First-principles data

Compound, Space group, System, Functional, Remark, Result
TiAl3 (titanium trialuminide), "Cmmm, No. 65", -, LAK, -, electronic DOS in a window of about ±0.2 eV centered on the Fermi energy 0.486 states/eV per atom; mean Fermi velocity ⟨v_F⟩ 5.089 10⁵ m/s
MoP (molybdenum phosphide), "P63/mmc, No. 194", -, PBEsol+SOC, -, electronic DOS in a window of about ±0.2 eV centered on the Fermi energy 0.414 states/eV per atom; mean Fermi velocity ⟨v_F⟩ 6.118 10⁵ m/s
Pt2Cu3, "I4/mmm, No. 139", -, PBE, -, electronic DOS in a window of about ±0.2 eV centered on the Fermi energy 0.626 states/eV per atom
MnP (manganese phosphide), "Pnma, No. 62", -, PBE, -, electronic DOS in a window of about ±0.2 eV centered on the Fermi energy 1.046 states/eV per atom
WRu2Co, "P4/mmm, No. 123", on the lattice of TaRu2Co, rSCAN, -, electronic DOS in a window of about ±0.2 eV centered on the Fermi energy 0.743 states/eV per atom; mean Fermi velocity ⟨v_F⟩ 4.392 10⁵ m/s; degree of spin polarisation around E_F -24.97 %; maximum atom-resolved spin moment 0.749 μ_B
TiWCu6, "Pmm2, No. 25", -, rSCAN, -, electronic DOS in a window of about ±0.2 eV centered on the Fermi energy 0.361 states/eV per atom
GeZrSnS6, "P3m1, No. 156", on the lattice of HfZrSnS6, rev-vdW-DF2, -, electronic DOS in a window of about ±0.2 eV centered on the Fermi energy 0.525 states/eV per atom
Hf3TiN4, "C2/m, No. 12", -0.75% biaxial strain in the (010) plane, PBE, -, electronic DOS in a window of about ±0.2 eV centered on the Fermi energy 0.377 states/eV per atom; elastic strain energy 2.036 meV atom⁻¹; mean in-plane normal stress in the tension-positive convention -3.877 GPa
InNaO, "P4/mmm, No. 123", -, RPBE, -, electronic DOS in a window of about ±0.2 eV centered on the Fermi energy 0.227 states/eV per atom; mean Fermi velocity ⟨v_F⟩ 5.642 10⁵ m/s
CaMn2S3, "P-3m1, No. 164", -, PBE, -, electronic DOS in a window of about ±0.2 eV centered on the Fermi energy 0.351 states/eV per atom; degree of spin polarisation around E_F 38.36 %; maximum atom-resolved spin moment 4.204 μ_B
Co3NiSi4, R3, at 1.5 GPa, r2SCAN, -, electronic DOS in a window of about ±0.2 eV centered on the Fermi energy 0.373 states/eV per atom
VCo2Ge, "Fm-3m, No. 225", at 12 GPa, LDA, -, electronic DOS in a window of about ±0.2 eV centered on the Fermi energy 1.339 states/eV per atom; mean Fermi velocity ⟨v_F⟩ 1.693 10⁵ m/s; degree of spin polarisation around E_F -16.02 %; maximum atom-resolved spin moment 0.749 μ_B
InNbS2Se2, Pm, -, PBE+D3(BJ), -, electronic DOS in a window of about ±0.2 eV centered on the Fermi energy 0.258 states/eV per atom
SnCdSeTe, "Pm, No. 6", -, r²SCAN+rVV10, -, electronic DOS in a window of about ±0.2 eV centered on the Fermi energy 0.163 states/eV per atom
Zn (zinc), "P6/mmm, No. 191", -, PBEsol, -, electronic DOS in a window of about ±0.2 eV centered on the Fermi energy 0.308 states/eV per atom
Pb2RuSnO6, Pmm2, -, vdW-DF-cx, -, electronic DOS in a window of about ±0.2 eV centered on the Fermi energy 0.398 states/eV per atom; degree of spin polarisation around E_F 7.28 %; maximum atom-resolved spin moment 0.859 μ_B
Pt2NiCuAl4, "Amm2, No. 38", -, r2SCAN, -, electronic DOS in a window of about ±0.2 eV centered on the Fermi energy 0.275 states/eV per atom
MoReS2Se2, P-6m2, -, revTPSS, -, electronic DOS in a window of about ±0.2 eV centered on the Fermi energy 0.397 states/eV per atom
Ti3Co3Ge2Si, "P-6, No. 174", -, RPBE, -, electronic DOS in a window of about ±0.2 eV centered on the Fermi energy 0.755 states/eV per atom
HfZrTiN3, "Imm2, No. 44", -1.5% uniaxial strain along [100], AM05, -, electronic DOS in a window of about ±0.2 eV centered on the Fermi energy 0.373 states/eV per atom
Cd4S2SeTe, "Pmm2, No. 25", at 4.5 GPa, LDA, -, electronic DOS in a window of about ±0.2 eV centered on the Fermi energy 0.182 states/eV per atom
Fe3Ni4, "C2/m, No. 12", -3% biaxial strain in the (100) plane, PBE, -, electronic DOS in a window of about ±0.2 eV centered on the Fermi energy 0.957 states/eV per atom; degree of spin polarisation around E_F -62.72 %; maximum atom-resolved spin moment 2.613 μ_B; elastic strain energy 20.08 meV atom⁻¹; mean in-plane normal stress in the tension-positive convention -10.12 GPa
InAlNSb, "Pmm2, No. 25", -, PBEsol, -, electronic DOS in a window of about ±0.2 eV centered on the Fermi energy 0.306 states/eV per atom
Ca2HfRuO6, "C2/m, No. 12", on the lattice of Sr2HfRuO6, LAK, -, electronic DOS in a window of about ±0.2 eV centered on the Fermi energy 0.185 states/eV per atom; degree of spin polarisation around E_F -100 %; maximum atom-resolved spin moment 1.517 μ_B
LaNi2SnGe, "I4mm, No. 107", -, PBE, -, electronic DOS in a window of about ±0.2 eV centered on the Fermi energy 0.794 states/eV per atom
MoRu, "P-6m2, No. 187", "+2.4% biaxial strain in the (0001) plane, other dimensions held", PBE, -, electronic DOS in a window of about ±0.2 eV centered on the Fermi energy 1.053 states/eV per atom; mean Fermi velocity ⟨v_F⟩ 4.441 10⁵ m/s; elastic strain energy 33.34 meV atom⁻¹; mean in-plane normal stress in the tension-positive convention 13.84 GPa
Te (tellurium), "Pm-3m, No. 221", -, PBE, -, electronic DOS in a window of about ±0.2 eV centered on the Fermi energy 0.548 states/eV per atom; mean Fermi velocity ⟨v_F⟩ 15.99 10⁵ m/s
B2 IrAl, "Pm-3m, No. 221", -, WC+SOC, doubtful, electronic DOS in a window of about ±0.2 eV centered on the Fermi energy 0.221 states/eV per atom; mean Fermi velocity ⟨v_F⟩ 4.058 10⁵ m/s
ZrS2, Fm-3m, -, PBE+D3(BJ), doubtful, electronic DOS in a window of about ±0.2 eV centered on the Fermi energy 0.144 states/eV per atom
LaZn5, "P6/mmm, No. 191", -2.4% biaxial strain in the (0001) plane, PBEsol, -, electronic DOS in a window of about ±0.2 eV centered on the Fermi energy 0.351 states/eV per atom; mean in-plane normal stress in the tension-positive convention -4.178 GPa
TaMoGeSi3, "Amm2, No. 38", "+1.5% biaxial strain in the (001) plane, other dimensions held", PBE, -, electronic DOS in a window of about ±0.2 eV centered on the Fermi energy 0.268 states/eV per atom
Si2CGe, P3m1, -, LDA, -, electronic DOS in a window of about ±0.2 eV centered on the Fermi energy 0.162 states/eV per atom; mean Fermi velocity ⟨v_F⟩ 4.660 10⁵ m/s